Calculated properties

Al31Bi2Sb15As16 (P1, No. 1) by r²SCAN with spin-orbit coupling => spin splitting at the conduction edge in r2SCAN 25 meV, linear coefficient of the conduction edge's spin splitting in r2SCAN 0.55 eV Å, share of Rashba's pattern in the conduction edge's spins in r2SCAN 8 %, share of the conduction edge's spins on one axis in r2SCAN 65 %, overall share of the conduction edge's spins on one axis in r2SCAN 65 %, valley splitting of the valence edge in r2SCAN 0.000 meV
InGa3Sb3As (Pmn21, No. 31) by r²SCAN with spin-orbit coupling => spin splitting at the conduction edge in r2SCAN 0.000 meV, linear coefficient of the conduction edge's spin splitting in r2SCAN 0.39 eV Å, share of Rashba's pattern in the conduction edge's spins in r2SCAN 41 %, share of the conduction edge's spins on one axis in r2SCAN 99 %, overall share of the conduction edge's spins on one axis in r2SCAN 99 %, valley splitting of the valence edge in r2SCAN 0.000 meV